| compound | space group | system | method | result |
|---|---|---|---|---|
| Ni6CuIn5 | Pmm2 | - | GGA-PBEsol | lattice constant a 4.227 Å; lattice constant b 5.144 Å; lattice constant c 8.897 Å; density 8.496 g/cm³; mean distance to the nearest neighbour 2.522 Å; mean distance from In to its 6 nearest neighbours 2.589 Å |
| Y₂CoAgBi₂ | R3m | point defect Zr(Y) (next to 1 Co), substituted fraction x = 1/8 | GGA-PBEsol | lattice constant a 4.633 Å; lattice constant c 22.63 Å; mean distance from the doped site to its nearest neighbour 2.332 Å; change in volume per atom -0.691 % |